C4H12O14P2Zn (space group P-1); r2SCAN+rVV10; mean Bader charge (Zn): 1.49 e; mean Bader charge (H): 0.47 e; mean Bader charge (C): 1.10 e; mean Bader charge (P): 3.87 e; mean Bader charge (O): -1.38 e
MnPd8Au2 (space group C2/m); r2SCAN meta-GGA; mean Bader charge (Mn): 0.98 e; mean Bader charge (Pd): -0.09 e; mean Bader charge (Au): -0.14 e
Cs3CaGe2Br9 (space group P-3m1); r2SCAN+rVV10; mean Bader charge (Cs): 0.87 e; mean Bader charge (Ca): 1.53 e; mean Bader charge (Ge): 1.03 e; mean Bader charge (Br): -0.69 e
Pd3Ag4Au4 (space group Amm2); r2SCAN meta-GGA; mean Bader charge (Pd): 0.00 e; mean Bader charge (Ag): 0.19 e; mean Bader charge (Au): -0.19 e
NaTiNbSe4 (space group Cm); r2SCAN meta-GGA; mean Bader charge (Na): 0.86 e; mean Bader charge (Ti): 1.64 e; mean Bader charge (Nb): 1.61 e; mean Bader charge (Se): -1.03 e
LaAg7Ga5 (space group Imm2); r2SCAN meta-GGA; mean Bader charge (La): 1.50 e; mean Bader charge (Ag): -0.24 e; mean Bader charge (Ga): 0.04 e
CaAs4 (space group P4_12_12); r2SCAN+rVV10; mean Bader charge (Ca): 1.46 e; mean Bader charge (As): -0.36 e
KYGeSe4 (space group P2_1); r2SCAN+rVV10; mean Bader charge (K): 0.84 e; mean Bader charge (Y): 1.98 e; mean Bader charge (Ge): 1.01 e; mean Bader charge (Se): -0.96 e
BaAl2TeO6 (space group C2/c); r2SCAN meta-GGA; mean Bader charge (Ba): 1.61 e; mean Bader charge (Al): 2.56 e; mean Bader charge (Te): 2.46 e; mean Bader charge (O): -1.53 e
Sc4MgPt5 (space group P4/mmm); r2SCAN meta-GGA; mean Bader charge (Sc): 1.69 e; mean Bader charge (Mg): 1.62 e; mean Bader charge (Pt): -1.67 e
NdBi2O4Br (space group P4/mmm); r2SCAN meta-GGA; mean Bader charge (Nd): 2.26 e; mean Bader charge (Bi): 1.87 e; mean Bader charge (O): -1.32 e; mean Bader charge (Br): -0.72 e
Mg3Pd4Ag (space group R-3m); r2SCAN meta-GGA; mean Bader charge (Mg): 1.59 e; mean Bader charge (Pd): -1.15 e; mean Bader charge (Ag): -0.17 e
Bi14MoO24 (space group I4/m); r2SCAN meta-GGA; mean Bader charge (Bi): 1.93 e; mean Bader charge (Mo): 2.47 e; mean Bader charge (O): -1.23 e
Ni3Ti2Te3O16 (space group Cm); r2SCAN+U; mean Bader charge (Ni): 1.36 e; mean Bader charge (Ti): 2.31 e; mean Bader charge (Te): 3.35 e; mean Bader charge (O): -1.17 e
MgPdZnGa2 (space group P2_1/m); r2SCAN meta-GGA; mean Bader charge (Mg): 1.59 e; mean Bader charge (Pd): -1.19 e; mean Bader charge (Zn): -0.45 e; mean Bader charge (Ga): 0.03 e
Rb2LiInBi2 (space group Ibam); r2SCAN+rVV10; mean Bader charge (Rb): 0.72 e; mean Bader charge (Li): 0.87 e; mean Bader charge (In): 0.30 e; mean Bader charge (Bi): -1.30 e
Ba2Pt3Sn4Ge (space group P-4m2); r2SCAN meta-GGA; mean Bader charge (Ba): 1.29 e; mean Bader charge (Pt): -1.28 e; mean Bader charge (Sn): 0.42 e; mean Bader charge (Ge): -0.41 e
CoBe5 (space group F-43m); r2SCAN meta-GGA; mean Bader charge (Co): -2.29 e; mean Bader charge (Be): 1.42 e
SrUZrS6 (space group P-31c); r2SCAN+rVV10; mean Bader charge (Sr): 1.60 e; mean Bader charge (U): 2.20 e; mean Bader charge (Zr): 2.20 e; mean Bader charge (S): -1.00 e
Tl2YNpO6 (space group Fm-3m); r2SCAN meta-GGA; mean Bader charge (Tl): 0.77 e; mean Bader charge (Y): 2.28 e; mean Bader charge (Np): 2.93 e; mean Bader charge (O): -1.12 e
BaCu4S3 (space group Pnma); r2SCAN meta-GGA; mean Bader charge (Ba): 1.46 e; mean Bader charge (Cu): 0.40 e; mean Bader charge (S): -1.02 e
C5H6ClN3 (space group P21/c); r2SCAN+rVV10; mean Bader charge (C): 0.34 e; mean Bader charge (H): 0.25 e; mean Bader charge (N): -0.99 e; mean Bader charge (Cl): -0.26 e
Y6BiSe5 (space group C2/m); r2SCAN+rVV10; mean Bader charge (Y): 1.69 e; mean Bader charge (Bi): -1.76 e; mean Bader charge (Se): -1.67 e
Zr3NiRh2Zn3 (space group P-62m); r2SCAN meta-GGA; mean Bader charge (Zr): 1.60 e; mean Bader charge (Ni): -0.84 e; mean Bader charge (Rh): -1.66 e; mean Bader charge (Zn): -0.22 e
Na2CeBiSe4 (space group P2/m); r2SCAN+rVV10; mean Bader charge (Na): 0.86 e; mean Bader charge (Ce): 1.80 e; mean Bader charge (Bi): 1.19 e; mean Bader charge (Se): -1.18 e
Ca2PtZn7 (space group P-4m2); r2SCAN meta-GGA; mean Bader charge (Ca): 1.40 e; mean Bader charge (Pt): -1.18 e; mean Bader charge (Zn): -0.23 e
Ti3PdAl2 (space group Cmmm); r2SCAN meta-GGA; mean Bader charge (Ti): 0.95 e; mean Bader charge (Pd): -2.32 e; mean Bader charge (Al): -0.27 e
Bi4NbO8Br (space group Pbcn); r2SCAN meta-GGA; mean Bader charge (Bi): 1.94 e; mean Bader charge (Nb): 2.86 e; mean Bader charge (O): -1.24 e; mean Bader charge (Br): -0.73 e
Tl3Nd2AcTe6 (space group C2/m); r2SCAN+rVV10; mean Bader charge (Tl): 0.49 e; mean Bader charge (Nd): 1.75 e; mean Bader charge (Ac): 1.88 e; mean Bader charge (Te): -1.14 e
Hf2SnC (space group R-3m); r2SCAN meta-GGA; mean Bader charge (Hf): 1.65 e; mean Bader charge (Sn): -0.99 e; mean Bader charge (C): -2.30 e
PdPtAu6 (space group P4/mmm); r2SCAN meta-GGA; mean Bader charge (Pd): 0.08 e; mean Bader charge (Pt): -0.11 e; mean Bader charge (Au): 0.01 e
Sc5Al2Bi2 (space group Cmce); r2SCAN meta-GGA; mean Bader charge (Sc): 1.43 e; mean Bader charge (Al): -1.89 e; mean Bader charge (Bi): -1.68 e